Ti<sub>7</sub>NiSi<sub>8</sub> [Cm, No. 8], +1.6% (100) biaxial strain, out-of-plane dimension fixed by DFT (PBEsol) → density of states within about 0.4 eV of the Fermi energy 0.535 states/eV per atom, strain energy per atom 7.243 meV per atom, mean biaxial stress (tension positive) 5.139 GPa
CuPb3O4 [Fmm2] by PW91 → harmonic average of the effective mass of holes over crystal directions 2.751 m_0, largest local magnetic moment (spin contribution) 0.422 Bohr magnetons
ordered In<sub>0.25</sub>Al<sub>0.75</sub>N [Cm, No. 8], +3% uniaxial strain parallel to [010] by r2SCAN meta-GGA → longest N bond length in the first coordination shell 2.129 angstrom, average transverse strain -0.778 %
β-carborundum, +1.2% uniaxial strain parallel to [001] by GFN1-xTB (tight binding) → strain energy per atom 1.243 meV per atom, uniaxial stress (tension positive) 2.957 GPa
ordered Sn<sub>0.5</sub>Ge<sub>0.5</sub>S<sub>1.5</sub>Se<sub>0.5</sub> [Ima2, No. 46] by SevenNet-0 (machine-learned potential) → E<sub>f</sub> -0.30 eV/atom
ZrTi2 [P6/mmm], +1.5% biaxial strain in the (0001) plane by SevenNet-0 (machine-learned potential) → volume 19.6 Å³ per atom
rorisite (CaFCl) [P4/nmm], +1.2% biaxial strain in the (100) plane by PBE0@PBE → computed E<sub>g</sub>^dir 8.210 eV
ordered Ge<sub>0.9375</sub>Si<sub>0.0625</sub> [P3m1, No. 156], +1.2% isotropic strain within the (0001) plane by DFT (PBE) → volume 24.2 Å³ per atom